formula & symmetry & method & net magnetic moment [μB per atom] \\
\hline
RaPd2P2 & I4/mmm, No. 139 & r2SCAN & 0.0 \\